Computed values

H-covered Si(110), reaction BCl3(g) + H* → BCl2* + HCl(g) (exchange with a surface group; the two bonds swap partners) at a surface Si atom, A = 1.25 nm² per surface cell | RPBE//r²SCAN+rVV10 (remark: not checked against measurements) | adsorption energy before reaction, E(adsorbed) − E(separated): 0.15 eV | energy of reaction between isolated reactants and isolated products: 1.14 eV | E_rxn with the gaseous product still adsorbed, relative to the separated reactants: 1.18 eV | product desorption energy: -0.04 eV
amorphous SiO2 with 4.1 OH per nm², reaction O-SiH2I* + H2O → O-SiH2(OH)* + HI (co-reactant's ligand exchange; following O-H* + SiH2I2 → O-SiH2I* + HI; the grafted Si is bonded to one O of the surface), 1.45 nm² cell | ωB97M-V//r²SCAN+rVV10 (remark: not checked against measurements; one patch of a glass that a learned potential made) | adsorption energy before reaction, E(adsorbed) − E(separated): -0.49 eV | energy of reaction between isolated reactants and isolated products: -0.26 eV | E_rxn with the gaseous product still adsorbed, relative to the separated reactants: -0.65 eV | product desorption energy: 0.40 eV